gaseous AlMe2(iPr-amd), name: (N,N'-diisopropylacetamidinato)dimethylaluminium; G0W0@ωB97X-D3(BJ)//ωB97X-D3(BJ) (remark: not checked against measurements); E<sub>B</sub> of occupied level 20 (numbered from the HOMO, degenerate levels grouped): 19.0 eV; E<sub>B</sub> of occupied level 21 (numbered from the HOMO, degenerate levels grouped): 20.4 eV; E<sub>B</sub> of occupied level 22 (numbered from the HOMO, degenerate levels grouped): 21.0 eV; E<sub>B</sub> of occupied level 23 (numbered from the HOMO, degenerate levels grouped): 22.4 eV; E<sub>B</sub> of occupied level 24 (numbered from the HOMO, degenerate levels grouped): 23.7 eV; E<sub>B</sub> of occupied level 25 (numbered from the HOMO, degenerate levels grouped): 23.8 eV
amorphous In-Ga-Zn oxide (In:Ga:Zn = 3:2:1), O atom (bonded to 1 In and 2 Ga; 2.73 Å from the defect) at an O vacancy holding two H (charge +2; as one H on metal and a hydroxyl; the missing O was bonded to 2 In and 2 Ga; nearest metals Ga at 1.7 Å, In at 2.3 Å, In at 2.4 Å, Ga at 2.6 Å and In at 3.5 Å); LAK on r2SCAN geometries (remark: such values missed their lab check; a learned potential made the glass); electric quadrupole coupling constant C_Q of the O-17 nucleus: 4.01 MHz
zirconium nitride ZrN (space group Fm-3m, #225), point defect Ca<sub>Zr</sub>; optB86b-vdW on r2SCAN geometries (remark: not checked against measurements); dissolution energy of Ca with elemental bulk Ca and Zr as reference states: 0.84 eV
β-Si<sub>3</sub>N<sub>4</sub>(10-10) carrying NH<sub>2</sub> at 4.5 per nm² and NH at 4.5 per nm², with 4.5 NH<sub>2</sub> per nm² converted to Cl, in-plane supercell area: 1.32 nm2; HSE06//r2SCAN+rVV10; HOMO level of the slab's upper half relative to vacuum: -6.85 eV; E<sub>CBM</sub> − E<sub>vac</sub> for the slab's top half: -1.27 eV
the reaction Si2H6* → 2 SiH3* on Ni/Si-terminated NiSi(111) precovered with 1.9 Me-amd per nm², 1.54 nm² cell, Me-amd: N,N'-dimethylacetamidinate; harmonic transition-state theory on optB88-vdW//rev-vdW-DF2 (remark: the same calculation in rev-vdW-DF2 missed its lab check on clean surfaces' barriers; an adsorbed state may be short-lived; the search may have missed a lower arrangement of the layer; the barrier may be far too high, as the top wasn't joined to the reactant; getting through the layer probably has a higher barrier; no saddle, as the path falls straight to the products); log10 of the rate constant of the forward reaction in s⁻¹ at 200 °C: 3.4; log10 of the rate constant of the forward reaction in s⁻¹ at 300 °C: 4.6; log10 of the rate constant of the forward reaction in s⁻¹ at 400 °C: 5.4
non-crystalline In–Ga–Zn oxide with [In]:[Ga]:[Zn] = 10:1:1, O atom (bonded to 3 In and 1 Ga; 3.81 Å from the defect) at interstitial H (charge -1; as H on metal; nearest metals In at 1.9 Å, In at 2.1 Å, Ga at 2.3 Å, Ga at 2.6 Å and In at 2.8 Å); r2SCAN (remark: not checked against measurements; a learned potential made the glass; usually not the lowest form at this charge; without the cell's charged background, about 0.2 eV higher per unit of positive charge; with the core hole its sign may differ); O 1s binding energy shift in the initial-state approximation, relative to the O mean in the pristine film: 0.55 eV; O 1s binding energy shift in the initial-state approximation, relative to the same atom without the defect: -0.11 eV
(100)-(2×1) Si<sub>0.5</sub>Ge<sub>0.5</sub> with one Cl on each dimer atom, etch step Cl2(g) → Cl (held as an anion, near the surface but with no covalent bond to it) + Cl (on its neighbour Si and a further Ge), with the surface's Si-Ge parted (the first reaction of Cl2 near the Si-Si back bond of (*Ge)(*Si)SiCl2; once the site has reacted with 1 Cl2), in-plane supercell area: 1.22 nm2; HSE06-D3(BJ)//r2SCAN+rVV10 with a ωB97M-V cluster correction (remark: r2SCAN+rVV10 missed its lab check on barriers; a higher saddle may lie on the way; another bond may react more easily; includes the strain of a crowded layer; one random arrangement of the alloy); E<sub>a</sub> from the adsorbed state: 1.13 eV; transition-state energy vs. reactants at infinite separation: 0.92 eV; reverse activation energy: 0.22 eV; overall activation barrier (maximum energy increase from any state to a subsequent one): 1.13 eV
α-cristobalite SiO<sub>2</sub>(101) surface with 4.9 single silanol groups per nm², O atom (in C4FeO4; bonded to C; O-C 1.14 Å; one of 2 alike) of the adsorbed product of the step Fe(CO)5 → Fe(CO)4* + CO, adsorption density 0.61 nm⁻²; PBEsol ΔSCF on r2SCAN+rVV10 geometries (remark: its lab check passed, but had no case like this; the product may have lower forms; less sure, as electrons probably drifted into a level that the hole pulls down); O 1s binding energy (referenced to the vacuum level of the adsorbate-free surface, calibrated to one measured line): 539.14 eV; ΔBE(O 1s) vs. the substrate peak: 1.20 eV
an α-In2Se3-type monolayer of Ga2S2Se (S-Ga-S-Ga-Se from the bottom), the polar form is the one with its fourfold metal below, in a form with the polarity reversed, on its own relaxed lattice; r2SCAN (remark: not checked against measurements); energy relative to the polar phase: 27.96 meV per 5-atom cell
holmium-doped tetragonal ZrO<sub>2</sub> (space group P42/nmc) with Ho on 6.25% of its cation sites and compensating vacancies on 1.56% of its O sites, 0 GPa, Zr<sub>30</sub>Ho<sub>2</sub>O<sub>63</sub> quasirandom supercell, single configuration; r2SCAN (remark: not checked against measurements); direction-averaged optical permittivity: 5.02
reaction Ru(cymene)(tmm)* → Ru(cyclo[C(C(CH3)2)CHCHC(CH3)CHCH])(tmm)* + H* on Ru(0001) precovered with 7.5 O per nm², 1.59 nm² cell, cymene: p-cymene, tmm: trimethylenemethane; optB88-vdW//rev-vdW-DF2 (remark: the same calculation in rev-vdW-DF2 missed its lab check on clean surfaces' barriers; the barrier may be too high, as the path starts above the reactants' lowest state; any barrier to entering the layer is left out); transition-state energy relative to the gas-phase reactant: -0.29 eV
a-InGaZnO<sub>4</sub> obtained at a quenching rate of 270 K ps⁻¹, Zn atom (neighbours O at 1.93, 1.98, 2.02 and 2.11 Å; nearest metal Ga at 2.75 Å; 2.3 Å from the defect) at interstitial H (charge +1; as a hydroxyl; nearest metals Zn at 2.3 Å, Zn at 2.6 Å, In at 2.7 Å, Ga at 2.7 Å and Zn at 2.7 Å); r2SCAN (remark: such values missed their lab check; a learned potential made the glass); C_Q(⁶⁷Zn): 21.2 MHz; asymmetry parameter η of the electric field gradient tensor: 0.69
AbA BcB-stacked Janus bilayer WSSe (Se-W-S/S-W-Se), 2 GPa out-of-plane compression, bottom-to-top site notation, anions capitalized; r2SCAN+rVV10 (remark: not checked against measurements); VB edge position at Γ relative to E<sub>vac</sub> on the upper side: -4.638 eV; VBM weight on layer 1 from the bottom: 46 %; VBM weight on layer 2 from the bottom: 54 %; CBM energy at the K point referenced to the top-surface vacuum level: -3.585 eV; layer-projected weight of the conduction band minimum (CBM) on layer 1 from the bottom: 100 %; layer-projected weight of the conduction band minimum (CBM) on layer 2 from the bottom: 0.00 %
thermal ALD of Cu on Cu(111) from Cu(hfac)(cod), then CH3CH2I, then H2, doses: 10 Pa for 2 s then 100 Pa for 10 s then 100 Pa for 10 s, with 5 s purges, cod: 1,5-cyclooctadiene, hfac: hexafluoroacetylacetonate; a mean-field microkinetic model on optB88-vdW//rev-vdW-DF2 (worse than guessing on published processes) (remark: this model missed its lab check; the precursor already loosens a ligand as it lands; the model has no sink for the precursor's carbon, so any that stays limits growth; self-limited growth); net Cu atom uptake per ALD cycle at 100 °C: 0.21 atoms/nm²
additional cobalt atom in the amorphous La<sub>2</sub>O<sub>3</sub> matrix, net charge +1, Fermi energy at midgap, cell average over ground-state sites; r2SCAN (remark: not checked against measurements; a learned potential made the glass; the glass settled further in some cells); solution energy relative to bulk Co: 0.25 eV; solution energy relative to a free Co atom: -4.38 eV
polar orthorhombic (Pca21) HfO2 with Sc on 6.25% of the cation sites and P on 6.25% of the cation sites, stress-free, one quasi-random Hf28Sc2P2O64 cell, uniform polarization reversal with oxygen crossing the cation planes, through Pbcm; r2SCAN (remark: not checked against measurements); polarisation switching barrier: 185.4 meV per formula unit; relative energy of the reversed state (initial state = 0, dopants not redistributed): -9.6 meV per formula unit; P<sub>sp</sub> (half the switching charge along c): 83.0 μC/cm²
CF<sub>3</sub>C(O)CHC(CF)O adsorbed on η2-CuAl(001) terminated by Al and Cu (axes b < c < a); r2SCAN+rVV10//rev-vdW-DF2 (remark: the same calculation in rev-vdW-DF2 missed its lab check); formation energy w.r.t. H<sub>2</sub>O(g) + CH<sub>4</sub>(g) + HF(g) + H<sub>2</sub>(g): 7.70 eV
a-In-Zn-O (cation ratio In:Zn = 1:3), O atom (neighbours Zn at 1.89 Å (which has 3 O), Zn at 1.95 Å (4 O), Zn at 1.97 Å (5 O), In at 2.14 Å (5 O); 2.17 Å from the defect) at an O vacancy (charge 0; the missing O was bonded to 1 In and 3 Zn; nearest metals In at 1.7 Å, Zn at 1.8 Å, Zn at 2.1 Å, Zn at 2.5 Å and In at 3.3 Å); r2SCAN with half a core hole (remark: such values missed their lab check; a learned potential made the glass; it may ionize in a larger cell); oxygen K-edge absorption threshold shift ΔE relative to the same atom in the absence of the defect: 0.13 eV; shift in the center of gravity of the O K-edge absorption relative to the same atom without the defect: 0.02 eV
the product complex of the gas-phase ligand exchange Cu(iPr-amd) + SiH2I2 → CuI + SiH2IN(C(CH3)(NCH(CH3)2))(CH(CH3)2), singlet; iPr-amd: N,N'-diisopropylacetamidinate; PW6B95-D3(BJ)//ωB97X-D3(BJ) (remark: not checked against measurements); ΔH_298 with respect to the isolated reactants: -280.9 kJ mol⁻¹
MgO (space group Fm-3m), Nb on Mg's site, net spin 0 μB at charge +3 and 1 μB at charge +2; HSE06 (remark: such values missed their lab check); PL FWHM (0 K, hole capture, initial charge +2): 0.73 eV
cobalt silicide CoSi (space group P2<sub>1</sub>3, #198), decohesion between adjacent (100) planes, B20 structure, split where atomic planes are 1.28 Å apart, Co and Si exposed on either face; r2SCAN (remark: r2SCAN probably overstates the clean faces' magnetism); decohesion stress at 1.05 Å opening without atomic relaxation: 23.4 GPa; decohesion stress at 1.4 Å opening without atomic relaxation: 13.0 GPa; decohesion stress at 1.9 Å opening without atomic relaxation: 5.29 GPa; decohesion stress at 2.6 Å opening without atomic relaxation: 2.27 GPa; decohesion stress at 3.6 Å opening without atomic relaxation: 0.79 GPa
the transition state of the gas-phase protolysis Sn(CH3)(OH)3 + H2O → Sn(OH)4 + CH4, singlet path; ωB97X-D3(BJ); length of the Sn-C bond being cleaved: 2.36 Å; MBO of the breaking Sn–C bond: 0.61; length of the H-O bond being cleaved: 1.29 Å; MBO of the breaking H–O bond: 0.38; bond-forming Sn···O distance: 2.13 Å; MBO(Sn···O) for the bond being formed: 0.59
As dangling bond (one As, one Ga, one In back-bond) with O replacing the As, near the Al<sub>2</sub>O<sub>3</sub>/As-terminated In<sub>0.5</sub>Ga<sub>0.5</sub>As(001) interface, site in In<sub>0.5</sub>Ga<sub>0.5</sub>As, distance to interface 2 = 1.3 Å, lower (001) face with As termination, next to Al<sub>2</sub>O<sub>3</sub>; HSE06 (remark: one site in one model; the defect moves or rebonds away from this site; not checked against measurements); passivation reaction energy (negative if exothermic) exchanging atoms with O2 molecules and grey As (Fermi level at mid-gap of In0.5Ga0.5As): -1.01 eV
adsorbate-free W(110), N atom (bonded to 2 C and Sn, and to W of the surface; one of 2 alike) of intact adsorbed Sn(NMe2)4, adsorption density 0.88 nm⁻²; RPBE ΔSCF on r2SCAN+rVV10 geometries (remark: not checked against measurements; at best metastable, as a reacted form is lower); work-function-corrected N 1s binding energy shift (adsorbate-free surface Φ added) from N bonded to 2 C and Sn in tetrakis(dimethylamido)tin(IV) vapour: -0.51 eV
Si(OEt)4 adsorbed on hydroxylated monoclinic HfO2(001), with 7.6 bridging OH per nm², coverage 0.95 per nm², intact; ωB97M-V//r2SCAN+rVV10 (remark: not checked against measurements); E<sub>slab</sub>+ads − E<sub>slab</sub> − E<sub>ads</sub>,free: -1.94 eV
amorphous In-Ga-Zn oxide (In:Ga:Zn = 5:1:3), O atom (bonded to 2 In and 1 Zn; to 3 In and 1 Zn without the defect; 3.34 Å from the defect) at interstitial H (charge +1; as a hydroxyl; nearest metals In at 2.5 Å, Ga at 2.5 Å, Zn at 2.9 Å, In at 2.9 Å and In at 3.1 Å); LAK on r2SCAN geometries (remark: such values missed their lab check; a learned potential made the glass; includes a lasting rearrangement of the glass); electric quadrupole coupling constant C_Q of the O-17 nucleus: 4.48 MHz
BeSe (space group F-43m), in shear on (111) along [-1-12], other stresses relaxed; r2SCAN; shortest Be–Se bond length at peak stress among bonds present in the unstrained crystal: 2.15 Å; longest Be-Se distance at maximum stress among pairs that are neighbours in the undeformed lattice: 2.48 Å
aqueous-phase conversion of [Cr(C<sub>6</sub>H<sub>4</sub>O<sub>2</sub>)(H<sub>2</sub>O)<sub>4</sub>]⁺ to [Cr(C<sub>6</sub>H<sub>4</sub>O<sub>2</sub>)(OH)(H<sub>2</sub>O)<sub>3</sub>] with release of H⁺, ligand, in any protonation state: catecholate; ωB97M-V/SMD//B3LYP-D4 with no outer waters and a literature proton hydration energy (remark: this method missed its lab check; the method's mean absolute error on like measurements is 4.1 log units); dissociation constant (pKa, 25 °C): 3.4; Δ<sub>r</sub>G° at 25 °C: 19.3 kJ mol⁻¹
beta-Ga<sub>2</sub>O<sub>3</sub> (space group C2/m, #12), Li<sub>Ga</sub>-N<sub>O</sub> pair, charge state +2, S = 1/2, at the Ga site coordinated by 4 O (mean bond length 1.84 Å) and the O site coordinated by 3 Ga (mean bond length 1.87 Å), approximately C1 symmetry; r2SCAN on HSE06 geometries; net unpaired spin on all gallium atoms combined: 0.02 electrons; net unpaired spin on all lithium atoms combined: 0.02 electrons; net unpaired spin on all nitrogen atoms combined: 0.55 electrons; net unpaired spin on all oxygen atoms combined: 0.41 electrons
the reaction H2O* → OH* + H* on Ir(211) precovered with 9.1 O per nm², 1.09 nm² cell; r2SCAN+rVV10//rev-vdW-DF2 (remark: not checked against measurements; the layer rearranges into a lower form than its reference; the layer rearranges into a higher form than its reference, and a lower one may exist; the layer has a lower arrangement that the search missed; the search may have missed a lower arrangement of the layer); reaction energy with each species adsorbed separately: 0.65 eV
gallium nitride GaN (space group P6<sub>3</sub>mc, #186), Cd substituting for Ga at a c-type threading screw dislocation (TSD), screw dislocation, b = [0001], line parallel to b, lowest-energy core configuration found, 1 defect per 10.4 Å of dislocation length; dielectric-dependent r2SCAN hybrid on r2SCAN geometries (remark: the same calculation in r2SCAN missed its lab check in Si); segregation energy from the bulk (charge state -1) to the dislocation core (charge state 0), Fermi level at mid-gap, sign chosen so that positive means attraction: 1.41 eV
non-crystalline In–Ga–Zn oxide with [In]:[Ga]:[Zn] = 1:1:2, O atom (bonded to 1 In and 3 Zn; 3.78 Å from the defect) at an O vacancy holding one H (charge -1; as H on metal; the missing O was bonded to 1 In and 3 Zn; nearest metals Zn at 1.7 Å, In at 1.8 Å, Zn at 2.2 Å, Zn at 2.5 Å and Zn at 3.5 Å); r2SCAN (remark: such values missed their lab check; a learned potential made the glass; it may ionize in a larger cell; metals trap two of the electrons, and in HSE06 such forms are almost never as stable as charge +1); electric quadrupole coupling constant C_Q of the O-17 nucleus: 3.00 MHz; asymmetry parameter η of the electric field gradient tensor: 0.28